- unsupported (101) nanosheet comprising 6 cationic layers of t-HfO2 (P42/nmc), hkl for a 3.6 × 3.6 × 5.2 Å cell, adsorbate-free, 2 Hf → Gd substitution + 1 O vacancy per 45 Å² cell, Gd in cation layer 1 from the surface: r2SCAN+rVV10 (remark: not checked against measurements; the doped film is only metastable) solution energy relative to bixbyite Gd2O3 and monoclinic HfO2 -0.984 eV per Gd, Δ(E_vac,near − E_vac,far) on doping (faces near to and far from the dopants) -0.14 eV